Calculations on calcium at the aluminum position in Al3InP4 (#215) (atomically ordered alloy) with HSE (remark: not converged with the cell's size; not checked against measurements) yield a luminescence band width at 300 K for capture of an electron by the defect with charge 0 of 0.30 eV.